Simulation summary

Formula, Space group, Functional, Result
monoclinic Li2ScIrO6, #14, r2SCAN meta-GGA, Bader volume averaged over Li sites 3.2 Å³; Bader volume averaged over Sc sites 8.3 Å³; Bader volume averaged over Ir sites 10.0 Å³; Bader volume averaged over O sites 12.9 Å³
orthorhombic ordered LaGa2.5Al1.5, #72, r2SCAN meta-GGA, Bader volume averaged over La sites 23.5 Å³; Bader volume averaged over Ga sites 24.4 Å³; Bader volume averaged over Al sites 12.5 Å³